Simulation summary

| Crystal | Space group | Theory | Formation energy per atom [eV per atom] | expt. |
|---|---|---|---|---|
| ZrCl2 | P2/m | r²SCAN+D4 | -1.91 | ZrCl2 (phase not stated): formation enthalpy -502 kJ/mol (298.15 K) |
| IrCa₂Li | Fm3̄m, #225 | r2SCAN | -0.23 | - |
| FeNF3 | P4/mmm | r²SCAN+U | -1.97 | - |
| Cr₃Lu₅O₁₂ | P1, #1 | r²SCAN+U | -3.32 | - |